Simulation summary

Within HSE06 on r²SCAN geometries, an O atom (bonded to 3 In and 1 Ga; 3.41 Å from the defect) at interstitial H (charge -1; as H on metal; nearest metals Ga at 1.5 Å, Ga at 2.5 Å, In at 2.6 Å, In at 3.0 Å and In at 3.1 Å) in amorphous In-Ga-Zn oxide (In:Ga:Zn = 2:2:1) (remark: such values missed their lab check; a learned potential made the glass; usually not the lowest form at this charge; includes a lasting rearrangement of the glass) is found to have a ¹⁷O C_Q of 2.92 MHz. Within r2SCAN meta-GGA, an O atom (bonded to 1 In and 2 Zn at 1.85 to 2.12 Å) in a-InGaZnO4 (low density, 5.24 g/cc) (defect-free, quenched sample 1) (remark: such values missed their lab check; a learned potential made the glass) is found to have a ¹⁷O C_Q of 4.54 MHz and an asymmetry parameter of the nuclear quadrupole interaction of 0.55. An O atom (bonded to 2 In and 2 Ga; 3.76 Å from the defect) at interstitial H (charge -1; as H on metal; nearest metals In at 1.8 Å, In at 2.1 Å, Ga at 2.9 Å, In at 3.0 Å and Ga at 3.4 Å) in a-InGaZnO (In:Ga:Zn = 2:3:1) was studied in LAK on r²SCAN geometries (remark: such values missed their lab check; a learned potential made the glass; usually not the lowest form at this charge), where its ¹⁷O C_Q equals -1.56 MHz. Within r²SCAN with semicore states, an O atom (bonded to 2 In and 1 Zn at 1.94 to 2.11 Å) in a-InGaZnO (In:Ga:Zn = 2:1:1) (defect-free, quenched sample 4) (remark: such values missed their lab check; a learned potential made the glass) is found to have a ¹⁷O C_Q of -5.38 MHz. An O atom (bonded to 2 In and 1 Ga; 2.77 Å from the defect) at an O vacancy holding one H (charge +1; as H on metal; the missing O was bonded to 3 In and 1 Ga; nearest metals In at 2.2 Å, In at 2.3 Å, Zn at 2.8 Å, In at 2.8 Å and Ga at 3.3 Å) in a-InGaZnO (In:Ga:Zn = 4:1:1) was studied in LAK on r²SCAN geometries (remark: such values missed their lab check; a learned potential made the glass), where its ¹⁷O C_Q equals 4.66 MHz. An O atom (bonded to 3 In and 1 Ga; 2.94 Å from the defect) at an O vacancy holding one H (charge -1; as H on metal; the missing O was bonded to 1 In and 2 Ga; nearest metals Ga at 1.9 Å, Ga at 2.0 Å, In at 2.2 Å, In at 3.1 Å and Ga at 3.2 Å) in amorphous InGaO_x (In/Ga = 1/1) was studied in r2SCAN meta-GGA (remark: such values missed their lab check; a learned potential made the glass; it may ionize in a larger cell; metals trap two of the electrons, and in HSE06 such forms are almost never as stable as charge +1), where its ¹⁷O C_Q equals 2.14 MHz and its asymmetry parameter of the nuclear quadrupole interaction equals 0.56. An O atom (bonded to 1 In and 2 Ga; 3.93 Å from the defect) at an O vacancy holding two H (charge 0; as two H on metals; the missing O was bonded to 3 In; nearest metals In at 1.9 Å, In at 2.2 Å, In at 2.3 Å, Zn at 2.9 Å and Zn at 3.2 Å) in a-InGaZnO (In:Ga:Zn = 4:2:3) was studied in HSE06 on r²SCAN geometries (remark: such values missed their lab check; a learned potential made the glass), where its ¹⁷O C_Q equals 5.59 MHz. Within HSE06 on r²SCAN geometries, an O atom (bonded to 3 In; 3.38 Å from the defect) at an O vacancy holding one H (charge -1; as H on metal; the missing O was bonded to 1 Ga and 2 Zn; nearest metals In at 1.6 Å, In at 1.8 Å, Zn at 1.9 Å, Zn at 3.5 Å and In at 3.6 Å) in a-InGaZnO (In:Ga:Zn = 5:1:3) (remark: such values missed their lab check; a learned potential made the glass; it may ionize in a larger cell; metals trap two of the electrons, and in HSE06 such forms are almost never as stable as charge +1) is found to have a ¹⁷O C_Q of 4.35 MHz. Within HSE06 on r²SCAN geometries, an O atom (neighbours In at 2.12 Å (which has 6 O), In at 2.13 Å (6 O), In at 2.14 Å (4 O); 2.59 Å from the defect) at interstitial H (charge -1; as H on metal; nearest metals In at 1.8 Å, Ga at 1.9 Å, In at 2.8 Å, In at 3.0 Å and In at 3.2 Å) in a-InGaZnO (In:Ga:Zn = 3:1:1) (remark: such values missed their lab check; a learned potential made the glass; usually not the lowest form at this charge) is found to have a ¹⁷O C_Q of 4.90 MHz and an asymmetry parameter of the nuclear quadrupole interaction of 0.33. Within HSE06 on r²SCAN geometries, an O atom (bonded to 2 In, 1 Ga and 1 Zn at 1.88 to 2.23 Å) in a-InGaZnO (In:Ga:Zn = 2:1:2) (defect-free, quenched sample 3) (remark: such values missed their lab check; a learned potential made the glass) is found to have a ¹⁷O C_Q of 4.64 MHz. An O atom (bonded to 2 In and 2 Zn; 3.76 Å from the defect) at an O vacancy (charge +2; the missing O was bonded to 2 In and 2 Zn; nearest metals Zn at 2.1 Å, In at 2.3 Å, In at 2.5 Å, Zn at 3.0 Å and Zn at 3.1 Å) in amorphous InZnO_x (In/Zn = 1/1) was studied in LAK on r²SCAN geometries (remark: such values missed their lab check; a learned potential made the glass), where its ¹⁷O C_Q equals -2.15 MHz. Within r2SCAN meta-GGA, an O atom (bonded to 1 In, 1 Ga and 2 Zn; 3.98 Å from the defect) at interstitial H (charge +1; as a hydroxyl; nearest metals Zn at 2.4 Å, Zn at 2.6 Å, Zn at 2.9 Å, In at 2.9 Å and In at 3.4 Å) in amorphous In-Ga-Zn oxide (In:Ga:Zn = 1:1:2) (remark: such values missed their lab check; a learned potential made the glass; the sign means little, as η is near 1) is found to have a ¹⁷O C_Q of 3.59 MHz and an asymmetry parameter of the nuclear quadrupole interaction of 0.96. Within LAK on r²SCAN geometries, an O atom (bonded to 1 In and 2 Ga; 3.78 Å from the defect) at interstitial H (charge -1; as a hydroxyl; nearest metals In at 2.6 Å, In at 2.8 Å, Ga at 2.9 Å, Ga at 3.0 Å and Ga at 3.4 Å) in amorphous InGaO_x (In/Ga = 1/2) (remark: such values missed their lab check; a learned potential made the glass; metals trap two of the electrons, and in HSE06 such forms are almost never as stable as charge +1) is found to have a ¹⁷O C_Q of 3.02 MHz. Within HSE06 on r²SCAN geometries, an O atom (bonded to 1 Ga and 2 Zn at 1.79 to 1.89 Å) in amorphous GaZnO_x (Ga/Zn = 2/1) (defect-free, quenched sample 1) (remark: such values missed their lab check; a learned potential made the glass) is found to have a ¹⁷O C_Q of 5.20 MHz. Within HSE06 on r²SCAN geometries, an O atom (bonded to 4 In; 3.01 Å from the defect) at an O vacancy holding two H (charge +2; as one H on metal and a hydroxyl; the missing O was bonded to 4 In; nearest metals In at 2.0 Å, In at 2.1 Å, In at 2.7 Å, In at 2.8 Å and In at 3.8 Å) in In2O3 with an amorphous structure (remark: such values missed their lab check; a learned potential made the glass) is found to have a ¹⁷O C_Q of 2.09 MHz. An O atom (bonded to 1 In and 3 Zn; 3.87 Å from the defect) at interstitial H (charge +1; as a hydroxyl; nearest metals Zn at 2.4 Å, Zn at 2.4 Å, In at 2.5 Å, Zn at 2.8 Å and In at 2.9 Å) in a-InGaZnO (In:Ga:Zn = 5:1:6) was studied in LAK on r²SCAN geometries (remark: such values missed their lab check; a learned potential made the glass), where its ¹⁷O C_Q equals 1.49 MHz. Within LAK on r²SCAN geometries, an O atom (bonded to 1 In and 3 Zn; 3.37 Å from the defect) at an O vacancy (charge 0; the missing O was bonded to 1 Ga and 3 Zn; nearest metals Ga at 1.6 Å, Zn at 1.6 Å, Zn at 1.9 Å, Zn at 2.5 Å and Zn at 3.3 Å) in a-InGaZnO (In:Ga:Zn = 1:3:6) (remark: such values missed their lab check; a learned potential made the glass) is found to have a ¹⁷O C_Q of -2.70 MHz. Within LAK on r²SCAN geometries, an O atom (bonded to 1 In, 1 Ga and 2 Zn; 3.64 Å from the defect) at an O vacancy holding two H (charge +2; as one H on metal and a hydroxyl; the missing O was bonded to 4 In; nearest metals In at 2.0 Å, In at 2.2 Å, In at 2.3 Å, In at 2.5 Å and Ga at 3.5 Å) in amorphous In-Ga-Zn oxide (In:Ga:Zn = 3:1:2) (remark: such values missed their lab check; a learned potential made the glass; includes a lasting rearrangement of the glass) is found to have a ¹⁷O C_Q of -2.00 MHz. An O atom (bonded to 1 Ga and 2 Zn; 3.63 Å from the defect) at interstitial H (charge -1; as H on metal; nearest metals Zn at 1.6 Å, Zn at 1.8 Å, Zn at 1.9 Å, Zn at 3.3 Å and Zn at 3.4 Å) in amorphous Ga-Zn oxide (Ga:Zn = 1:5) was studied in r2SCAN meta-GGA (remark: such values missed their lab check; a learned potential made the glass; usually not the lowest form at this charge; the sign means little, as η is near 1), where its ¹⁷O C_Q equals -5.14 MHz and its asymmetry parameter of the nuclear quadrupole interaction equals 0.92. An O atom (neighbours Ga at 1.87 Å (which has 4 O), Ga at 1.91 Å (4 O), Ga at 1.93 Å (5 O); 2.3 Å from the defect) at an O vacancy (charge +2; the missing O was bonded to 3 Ga; nearest metals Ga at 2.0 Å, Ga at 2.1 Å, Ga at 2.7 Å, Ga at 3.0 Å and Ga at 3.0 Å) in Ga2O3 with an amorphous structure was studied in r2SCAN meta-GGA (remark: such values missed their lab check; a learned potential made the glass), where its ¹⁷O C_Q equals 6.57 MHz and its asymmetry parameter of the nuclear quadrupole interaction equals 0.19. Within r2SCAN meta-GGA, an O atom (bonded to 2 Ga and 1 Zn; 3.83 Å from the defect) at an O vacancy holding one H (charge -1; as H on metal; the missing O was bonded to 1 In, 1 Ga and 1 Zn; nearest metals In at 2.0 Å, Zn at 2.1 Å, Ga at 2.6 Å, Ga at 3.2 Å and Zn at 3.5 Å) in a-InGaZnO (In:Ga:Zn = 1:2:1) (remark: such values missed their lab check; a learned potential made the glass; metals trap two of the electrons, and in HSE06 such forms are almost never as stable as charge +1; includes a lasting rearrangement of the glass) is found to have a ¹⁷O C_Q of 5.52 MHz and an asymmetry parameter of the nuclear quadrupole interaction of 0.75. An O atom (bonded to 2 Ga and 1 Zn; to 1 Ga and 3 Zn without the defect; 1.63 Å from the defect) at an O vacancy (charge +2; the missing O was bonded to 1 In, 1 Ga and 1 Zn; nearest metals Zn at 1.7 Å, Ga at 2.0 Å, In at 2.3 Å, Ga at 2.6 Å and Ga at 2.8 Å) in a-InGaZnO (In:Ga:Zn = 1:3:2) was studied in HSE06 on r²SCAN geometries (remark: such values missed their lab check; a learned potential made the glass), where its ¹⁷O C_Q equals 3.51 MHz. Within LAK on r²SCAN geometries, an O atom (bonded to 3 In and 1 Ga at 1.90 to 2.44 Å) in amorphous InGaO_x (In/Ga = 2/1) (defect-free, quenched sample 1) (remark: such values missed their lab check; a learned potential made the glass) is found to have a ¹⁷O C_Q of -2.43 MHz. An O atom (bonded to 2 In and 1 Zn; to 3 In and 1 Zn without the defect; 3.21 Å from the defect) at an O vacancy (charge +2; the missing O was bonded to 3 In and 1 Zn; nearest metals In at 2.3 Å, Zn at 2.5 Å, In at 2.7 Å, In at 3.2 Å and In at 3.3 Å) in amorphous InZnO_x (In/Zn = 1/2) was studied in r2SCAN meta-GGA (remark: such values missed their lab check; a learned potential made the glass), where its ¹⁷O C_Q equals 4.36 MHz and its asymmetry parameter of the nuclear quadrupole interaction equals 0.06.